Calculated properties

the reaction Hf(N(CH3)2)3(Cp)* + H* → Hf(N(CH3)2)2(Cp)* + HN(CH3)2* on Si-terminated HfSi(210) (axes b < c < a) was studied in optB88-vdW//rev-vdW-DF2 (remark: the same calculation in rev-vdW-DF2 missed its lab check; only an estimate, as no saddle converged), where its activation barrier from reactants adsorbed at infinite separation equals 1.67 eV.
Within LAK on r2SCAN geometries, an O atom (bonded to 4 Ga; 2.84 Å from the defect) at an O vacancy with one H 3.5 Å away (charge -1; as H on metal; the missing O was bonded to 2 Ga and 1 Zn; the metals nearest to the vacant site are Ga at 1.3 Å, Ga at 1.8 Å, Zn at 2.1 Å, Ga at 3.2 Å and Ga at 3.5 Å) in amorphous gallium zinc oxide with an atomic Ga:Zn ratio of 2:1 (remark: such values missed their lab check; a learned potential made the glass; metals trap two of the electrons) is found to have a ¹⁷O quadrupolar coupling constant C_Q of 3.33 MHz.
gaseous As(vinyl)3 (name: trivinylarsine) was studied in binary-encounter-Bethe (BEB) theory on G0W0 levels//ωB97X-D3(BJ) (remark: not checked against measurements), where its ⟨σ_ion v⟩ for Maxwellian electrons at kT_e = 2 eV equals 7.5e-16 m³/s, its ⟨σ_ion v⟩ for Maxwellian electrons at kT_e = 3 eV equals 5.4e-15 m³/s, its ⟨σ_ion v⟩ for Maxwellian electrons at kT_e = 5 eV equals 3.2e-14 m³/s and its ⟨σ_ion v⟩ for Maxwellian electrons at kT_e = 10 eV equals 1.5e-13 m³/s.
Within RPBE on rescaled r2SCAN geometries, an isolated [111] wire in vacuum, 0.43 nm in diameter, of HfN (hafnium nitride) (Fm-3m) (modeled as a periodic Hf5N5 cell of 10 atoms) (remark: this method missed its lab check on elements' work functions; counted from a Fermi level inside its gap) is found to have a work function of 2.98 eV.
Within rev-vdW-DF2, one palladium atom incorporated substitutionally on the tantalum sublattice 0.6 Å beneath the epsilon-TaN(10-11) surface terminated by nitrogen (remark: this method missed its lab check on pure metals) is found to have a formation energy of substitutional Pd on the Ta site (referenced to the elemental solids) of 1.65 eV.
Within HSE06, the P-P pair (P(C)–P(Si)) in 4H-silicon carbide (C_h–Si_k site pair, total magnetization 1 μ_B (q = +1) and 0 μ_B (q = 0)) (remark: one charge is never the lowest (negative U); such values missed their lab check) is found to have a full width at half maximum of the emission band at 0 K for hole capture at charge 0 of 0.51 eV.
The etch reaction CuO(s) + 2 HCl(g) + 2 PMe3(g) → CuCl2(PMe3)2(g) + H2O(g) of CuO (bulk) (P21/c) was studied in RPBE//r2SCAN+rVV10 (remark: only r2SCAN+rVV10 has a lab check's verdict; r2SCAN+rVV10 distorts this crystal's cell), where its ΔE_rxn per atom removed (overall reaction) equals -2.38 eV.
Within r2SCAN molecular dynamics, the recoil ejection of GeH from the surface of Ge(100)-(2×1) where each dimer bears one OH on one atom and one H on the other, the OH all on the same side of the row (center-of-mass impulse on GeH along the outward normal, with its Ge atom 2.12 Å below the highest atom and 3 Ge-Ge bonds to the substrate, cell area 1.28 nm², T = 0 K) (remark: this method missed its lab check on differences between elements' cohesive energies; a weaker kick sends it skimming sideways, and might free it in the end) is found to have a recoil energy threshold of 8.01 eV and a threshold recoil energy / frozen-atom removal energy of 1.42.
Within r2SCAN on r2SCAN+rVV10 geometries, intact adsorbed Pd(acac)2 on α-cristobalite SiO2(101) with 4.9 single silanols per nm² (coverage 0.61 per nm²) is found to have a vacuum level (VL) shift due to the adsorbate, referenced to the adsorbate-free surface of -0.73 eV.
Within HSE06 + one-dimensional multiphonon theory, interstitial N in monoclinic ZrO2 (P21/c) (net spin 1 μB at charge +2 and 0 μB at charge +1) (remark: the host also self-traps holes; from an extrapolated curve; depends on where the coupling is taken; such values missed their lab check badly, and real capture can be far faster) is found to have a hole-capture cross section of the +1 charge state at 300 K, direct multiphonon process of 2.2e-16 cm², a hole-capture cross section of the +1 charge state at 150 K, direct multiphonon process of 3.8e-17 cm², a hole-capture cross section of the +1 charge state at 450 K, direct multiphonon process of 5e-16 cm², a direct multiphonon rate coefficient for hole capture at T = 300 K into the defect with initial charge q = +1 of 1.4e-09 cm³/s and an activation energy of the hole capture cross section near 300 K for charge state +1 of 0.06 eV.
A Si atom (in C6H15O3Si; bonded to 3 O, and to F of the surface) of reacted Si(OEt)4 (split into C6H15FO3Si (with F from the slab, with no bond to the surface) and C2H5O (on Si)) on Si(100)-(2×1), with one F on each dimer atom (coverage 0.85 per nm²) was studied in PBEsol ΔSCF on r2SCAN+rVV10 geometries (remark: not checked against measurements; other products may be lower), where its core-level Si 2p3/2 binding-energy shift (relative to Si bonded to 4 O in gaseous Si(OEt)4) equals 0.52 eV.
The etch reaction SnF4(s) + 4 HBr(g) → SnBr4(g) + 4 HF(g) of bulk SnF4 (I4/mmm) was studied in RPBE//r2SCAN+rVV10 (remark: only r2SCAN+rVV10 has a lab check's verdict), where its ΔE_rxn per atom removed (overall reaction) equals -1.77 eV.
Within PBEsol, the Al_Si substitutional defect at the coincidence interface formed by the Si-terminated (111) surfaces of NiSi2 and zinc-blende SiC (areal solute density 1/1.13 nm⁻², commensurate 9:13 surface cells, θ = 13.9°, ε(SiC) = 2.9%, 2.9%) (remark: the same calculation in r2SCAN missed its lab check; an idealized interface, with no sites tried inside the SiC; the conductor would break within itself first) is found to have a Rice-Wang strengthening energy per solute atom (positive = strengthening, negative = embrittling), solute remaining on the NiSi2 surface of -0.10 eV.
Within PBEsol, a random distribution of Rh on the Mo sublattice of Mo (molybdenum) (Im-3m) (N_defects/N_sites = 3.0/100) is found to have a minimum interatomic distance r_min for Rh-Rh pairs of 2.86 Å, a d_min(Rh–Mo) of 2.64 Å and a minimum interatomic distance r_min for Mo-Mo pairs of 2.61 Å.
N adsorbed on clean Ag(111), coverage 4.6 nm⁻² (periodic surface cell, 0.86 nm² in area) was studied in r2SCAN+rVV10 (remark: a rebuilt layer, which a real surface needn't reach), where its mean net atomic charge (Bader) of added N with 4 Ag neighbors equals -0.98 e and its d_N-Ag (avg.), added N bound to 4 Ag equals 2.116 Å.
Within PBEsol ΔSCF on r2SCAN+rVV10 geometries, an Al atom (bonded to O and 2 C, and to F of the surface) of intact adsorbed AlMe2(OiPr) on F-terminated m-HfO2(-111) (18.3 F nm⁻²) (adsorbate coverage of 0.76 per nm²) (remark: its lab check passed, but had no case like this; the surface is metastable, as it has a lower form; its calibration, in a metal, may not carry over; a bond of the surface opens) is found to have an E_B(Al 2p3/2) (adsorbate-free surface E_vac = 0, calibrated to one experimental line) of 80.11 eV.
Within optB88-vdW//rev-vdW-DF2, H abstraction from adsorbed Hacac, leaving acac* and H*, on the (110) surface of Co/Si-terminated CoSi2 (Hacac: acetylacetone (enol), acac: acetylacetonate) (remark: the same calculation in rev-vdW-DF2 missed its lab check) is found to have an energy barrier for the surface reaction from the adsorbed initial state of 0.63 eV and a saddle-point energy with respect to the gaseous reactant of -1.00 eV.
The reaction O-H* + AlMeCl2 → O-AlCl2* + CH4 (first ligand exchange) on α-Al2O3(0001) hydroxylated to 15.3 bridging OH/nm² (simulation box cross-sectional area: 1.37 nm2) was studied in HSE06-D3(BJ)//r2SCAN+rVV10 (remark: not checked against measurements), where its reactant adsorption energy (negative if bound) equals -2.58 eV, its reaction energy after byproduct desorption, relative to the separated reactants equals -3.19 eV, its reaction energy ΔE at the best site sampled, with reactants and products at infinite separation equals -3.50 eV, its relative energy of the adsorbed product state before desorption (separated reactants = 0) equals -3.44 eV and its gaseous product desorption energy equals 0.25 eV.
Within r2SCAN, a Pd interstitial (Pd(i)) in Pb2ZrTiO6 (PZT 50/50) (R3m) is found to have a net atomic charge of Pd from Bader analysis, defect charge state +4 of 0.92 e, a net atomic charge of Pd from Bader analysis, defect charge state +2 of 0.75 e, a net atomic charge of Pd from Bader analysis, defect charge state +1 of 0.42 e and a net atomic charge of Pd from Bader analysis, defect charge state 0 of 0.04 e.
the reaction SiH3Cl* → SiH2Cl* + H* on Ru/Si-terminated CsCl-type RuSi(110) precovered with 14.4 Si per nm² (slab area 0.97 × 10⁻¹⁴ cm² per cell) was studied in harmonic transition-state theory on rev-vdW-DF2 (remark: this method missed its lab check on clean surfaces' barriers; the surface itself rearranges), where its log10 of the reverse rate coefficient in s⁻¹ per surface site at 300 °C, for unit coverages of the reacting species equals 2.8.
atomic O on the Sc-terminated ScSi(010) surface (axes c < a < b, 1.7 O atoms/nm², most stable site) was studied in r2SCAN+rVV10 on rescaled rev-vdW-DF2 geometries (remark: the same calculation in rev-vdW-DF2 missed its lab check on pure metals), where its ΔE_O = E(O*) − E(*) − [E(H2O, gas) − E(H2, gas)] equals -1.47 eV.
interstitial H near the interface of nitrided SiO2 on Si(110) (distance to interface 1 = 0.5 Å, in a-SiO2, CN(N) = 1 at q = +1, CN(Si) = 1 at q = -1) was studied in TASK (remark: one site in one model; shallow levels aren't counted), where its equilibrium charge state at E_F = E_VBM of Si equals 1 e and its stable charge state at the Si CBM equals -1 e.
Within r2SCAN+rVV10, a surface Al atom (bonded to 3 N and F; 1.8 Å below the adsorbate-free surface's top heavy atom; one of 2 alike) beside intact adsorbed PH3 on AlN(0001), with three F for every four top Al atoms (coverage 1.00 per nm²) (remark: the slab has an unscreened polarization field; a bond of the surface opens) is found to have a length of the shortest aluminum–nitrogen bond of 1.87 Å, a maximum Al–N bond length of 1.92 Å and a length of the Al–F bond of 1.93 Å.
Within transition-state theory on r2SCAN+rVV10, the reaction Si-Si + H2 → Si-H + H-Si of one molecule with one Si-Si bond in amorphous Si40O70 (SiOₓ, x = 1.75) (2.37 Å bond (chosen for low TS and low product), Si attacked with 3 O and 1 Si neighbours, leaving Si with 3 O and 1 Si neighbours at 107°, 110° and 112° to the bond) (remark: not checked against measurements; the glass is a bond-switching model; other bonds change too; no tunnelling or back reaction) is found to have a pre-exponential factor including the ZPE term at 25 °C (log10 of the value in s⁻¹) of 9.9, a log10 of the first-order rate constant in s⁻¹ at 400 °C for a molecule adjacent to the bond of -8.3, a lg r at 400 °C (reaction frequency r per bond in s⁻¹, gas uptake equilibrated at 1 bar) of -11.4, a pre-exponential factor including the ZPE term at 400 °C (log10 of the value in s⁻¹) of 9.9, a log10 of the first-order rate constant in s⁻¹ at 900 °C for a molecule adjacent to the bond of -0.7 and a lg r at 900 °C (reaction frequency r per bond in s⁻¹, gas uptake equilibrated at 1 bar) of -3.8.
Within r2SCAN on HSE06 geometries, a Ni substitutional on Si (Ni(Si)) in sinoite (disilicon dinitride oxide) (charge -1, spin 3/2, about C1 symmetry, nucleus: N with 2 Si at 1.68 Å and 1 Ni at 1.88 Å, 1.88 Å from the atom with the most spin, mean of 2 alike) is found to have a ¹⁴N nuclear quadrupole coupling constant of -1.50 MHz and a net spin within the atom's Voronoi cell of 0.216 electrons.
Within r2SCAN+rVV10 on rev-vdW-DF2 geometries, an ordered monolayer of the sulfonic acid C8H18O3S (R-SO3H → RSO3* + ½ H2, R = octyl) on bare RuAl(110) (3.99 molecules per nm², 1 per cell) (remark: not checked against measurements; r2SCAN+rVV10's magnetism here may be an artefact) is found to have an energy change per molecule on reaction of the gas with the uncoated surface (negative if energy is released) of -2.31 eV and a bare-substrate work function of 4.81 eV.
Within G0W0@ωB97X-D3(BJ)//ωB97X-D3(BJ), gaseous MgCp2(OH2) (name: aquabis(cyclopentadienyl)magnesium) (remark: not checked against measurements) is found to have a vertical ionization energy from occupied level 2 (counted from the HOMO, degenerate levels as one) of 7.9 eV, a vertical ionization energy from occupied level 3 (counted from the HOMO, degenerate levels as one) of 8.5 eV, a vertical ionization energy from occupied level 4 (counted from the HOMO, degenerate levels as one) of 12.6 eV, a vertical ionization energy from occupied level 5 (counted from the HOMO, degenerate levels as one) of 12.8 eV, a vertical ionization energy from occupied level 6 (counted from the HOMO, degenerate levels as one) of 13.2 eV and a vertical ionization energy from occupied level 7 (counted from the HOMO, degenerate levels as one) of 13.4 eV.
Cleavage along the (110) plane of TiSi (titanium monosilicide) (Pnma) (isotypic with FeB, axes ordered b < c < a, fracture between layers 0.47 Å apart, Ti exposed on both fracture faces) was studied in r2SCAN, where its normal traction T_n at rigid opening δ = 1.05 Å equals 20.0 GPa, its normal traction T_n at rigid opening δ = 1.4 Å equals 12.9 GPa, its normal traction T_n at rigid opening δ = 1.9 Å equals 7.24 GPa, its normal traction T_n at rigid opening δ = 2.6 Å equals 3.58 GPa and its normal traction T_n at rigid opening δ = 3.6 Å equals 1.18 GPa.
An O atom (bonded to 1 In, 1 Ga and 1 Zn; 3.07 Å from the defect) at an O vacancy holding one H (charge +1; as H on metal; the missing O was bonded to 2 In and 1 Ga; nearest metals In at 1.9 Å, In at 2.1 Å, Ga at 2.8 Å, Zn at 3.3 Å and Ga at 3.4 Å) in amorphous In-Ga-Zn oxide (In:Ga:Zn = 1:3:2) was studied in r2SCAN (remark: such values missed their lab check; a learned potential made the glass), where its ¹⁷O quadrupolar coupling constant C_Q equals -4.08 MHz and its electric-field-gradient (EFG) asymmetry η equals 0.75.
A Zn atom (bonded to 4 O; 3.09 Å from the defect) at interstitial H (charge -1; as a hydroxyl; nearest metals Zn at 2.4 Å, Ga at 2.4 Å, Zn at 2.5 Å, Zn at 2.7 Å and Zn at 2.7 Å) in amorphous Ga-Zn oxide (Ga:Zn = 1:5) was studied in r2SCAN (remark: not checked against measurements; a learned potential made the glass; metals trap two of the electrons, and in HSE06 such forms are almost never as stable as charge +1; includes a lasting rearrangement of the glass; without the cell's charged background, about 0.2 eV higher per unit of positive charge; with the core hole its sign may differ), where its initial-state chemical shift of the Zn 1s binding energy from its mean in the defect-free film equals 0.37 eV and its Zn 1s binding energy shift without final-state effects, relative to the same atom in the absence of the defect equals -0.04 eV.
Within r2SCAN, an O atom (bonded to 2 Ga and 1 Zn; 3.21 Å from the defect) at an O vacancy holding one H (charge +1; as H on metal; the missing O was bonded to 2 Ga and 1 Zn; nearest metals Zn at 1.9 Å, Ga at 2.0 Å, Ga at 3.1 Å, Zn at 3.3 Å and Zn at 3.5 Å) in amorphous Ga-Zn oxide (Ga:Zn = 1:1) (remark: not checked against measurements; a learned potential made the glass; without the cell's charged background, about 0.2 eV higher per unit of positive charge; with the core hole its sign may differ) is found to have an initial-state chemical shift of the O 1s binding energy from its mean in the defect-free film of 0.25 eV and an O 1s binding energy shift without final-state effects, relative to the same atom in the absence of the defect of 0.05 eV.
A Re substitutional on Ca (Re(Ca)) in CaF2 (calcium fluoride) (Fm-3m) was studied in HSE06, where its nearest-neighbour Re–F distance, charge state -2 equals 1.98 Å, its off-centre displacement of the Re atom at charge -2 equals 1.01 Å, its nearest-neighbour Re–F distance, charge state -3 equals 2.43 Å, its off-centre displacement of the Re atom at charge -3 equals 0.90 Å, its nearest-neighbour Re–F distance, charge state -4 equals 2.77 Å and its off-centre displacement of the Re atom at charge -4 equals 0.92 Å.